Simulation summary

compound & space group & system & method & result \\
\hline
TaSbS5 & I4mm & - & PBE & crystal density 3.175 g/cc; ⟨d$_{NN}$⟩ 2.359 Å; cell parameter a 6.721 Å; c-axis length 10.72 Å; mean S-site bond distance (CN = 2) 2.490 Å \\
AgAl$_4$Cu$_2$Ni & Pmmm & - & PBEsol & crystal density 6.241 g/cc; ⟨d$_{NN}$⟩ 2.554 Å; cell parameter a 3.020 Å; b-axis lattice constant 5.706 Å; c-axis length 6.200 Å; mean Ag-site bond distance (CN = 14) 2.809 Å \\
CaO$_6$SrTi$_2$ & Fm$\bar{3}$m & - & r²SCAN & crystal density 4.517 g/cc; ⟨d$_{NN}$⟩ 2.104 Å; cell parameter a 7.773 Å; mean Ca-site bond distance (CN = 12) 2.748 Å \\
AlO$_4$V & I$\bar{4}$m2 & - & PBE & crystal density 3.767 g/cc; ⟨d$_{NN}$⟩ 1.882 Å; cell parameter a 3.697 Å; c-axis length 9.152 Å; mean Al-site bond distance (CN = 4) 1.894 Å \\
B$_3$N$_4$Sc & Pmm2 & - & PBE+D3(BJ) & crystal density 2.769 g/cc; ⟨d$_{NN}$⟩ 1.498 Å; cell parameter a 2.634 Å; b-axis lattice constant 5.453 Å; c-axis length 5.572 Å; mean Sc-site bond distance (CN = 3) 1.961 Å \\
SrAu4CTe & R3m & - & PBE & crystal density 11.00 g/cc; ⟨d$_{NN}$⟩ 2.553 Å; cell parameter a 3.968 Å; c-axis length 33.71 Å; mean first-shell distance at the Au site 3.240 Å \\
NiSn & Pm$\bar{3}$m & - & PBEsol & crystal density 9.374 g/cc; ⟨d$_{NN}$⟩ 2.733 Å; cell parameter a 3.156 Å; mean Sn-site bond distance (CN = 8) 2.733 Å \\
C$_2$MoV & P6$_3$mc & at 6 GPa & PBE & crystal density 6.553 g/cc; ⟨d$_{NN}$⟩ 2.018 Å; mean V-site bond distance (CN = 4) 2.020 Å \\